gaseous Rh(NH2)3⁻, doublet, anion of: triamidorhodium / ωB97X-D3(BJ) / smallest rhodium–nitrogen internuclear separation (central atom to ligand): 1.947 angstrom / longest Rh(center)–N(ligand) distance: 1.969 angstrom / smallest N–Rh–N valence angle: 101 degrees / largest ∠N–Rh–N: 140 degrees
gaseous Rh(Me-amd)(CO)⁻, doublet, anion of: carbonyl(N,N'-dimethylacetamidinato)rhodium / ωB97X-D3(BJ) / smallest rhodium–nitrogen internuclear separation (central atom to ligand): 2.205 angstrom / longest Rh(center)–N(ligand) distance: 2.278 angstrom / Rh(center)–C(ligand) distance: 1.794 angstrom / min ∠C-Rh-N: 116 degrees / maximum C–Rh–N valence angle: 175 degrees / N–Rh–N interatomic angle: 59 degrees
gaseous Rh(Me-amd)(cod)⁻, doublet, anion of: (1,5-cyclooctadiene)(N,N'-dimethylacetamidinato)rhodium / ωB97X-D3(BJ) (remark: the ion is at best metastable) / smallest rhodium–nitrogen internuclear separation (central atom to ligand): 2.247 angstrom / longest Rh(center)–N(ligand) distance: 2.254 angstrom / smallest rhodium–carbon internuclear separation (central atom to ligand): 2.060 angstrom / longest Rh(center)–C(ligand) distance: 2.133 angstrom / N–Rh–N interatomic angle: 59 degrees / smallest N-Rh-cod angle: 150 degrees